Computed values

Ga₇NAs₆ in I-4m2, indium on the gallium site (In(Ga)) (site 2 of 4), site fraction 1/14 by PBEsol+D3(BJ) (remark: doubtful: it includes the strain energy of another functional's geometry) -> energy of substitution 0.5 eV
Ti8SiC3 in R-3m, Ta substituting for Ti (3-fold site), 1 in 16 by hybrid DFT (HSE06) -> energy of substitution 0.3 eV
Cd4HgS4Se in P1, Sb substituting for S (site 4 of 4), 1 in 16 by MACE-MPA-0 (machine-learned potential) -> energy of substitution 1.4 eV
rock-salt InSe in Fm-3m, Li substituting for In, 1 in 16 by MS1 (remark: doubtful: it includes the strain energy of another functional's geometry) -> energy of substitution -1.7 eV
ordered Ga₀.₅Al₀.₅Te in P-6m2, silicon on the gallium site (Si(Ga)), site fraction 1/8 by DFT (LDA) (remark: doubtful: it includes the strain energy of another functional's geometry) -> energy of substitution 1.5 eV
PbSe₂ in I4/mcm, titanium on the lead site (Ti(Pb)), site fraction 1/8 by BLYP (remark: doubtful: it includes the strain energy of another functional's geometry) -> energy of substitution -0.1 eV
TiAl3-type Pd₃In in I4/mmm, rhenium on the palladium site (Re(Pd)) (site 2 of 2), site fraction 1/24 by DFT (r2SCAN) -> energy of substitution 2.8 eV
Ag₃Sn in I4/mmm, cadmium on the silver site (Cd(Ag)) (site 1 of 2), site fraction 1/24 by DFT (LDA) (remark: doubtful: it includes the strain energy of another functional's geometry) -> energy of substitution 0.2 eV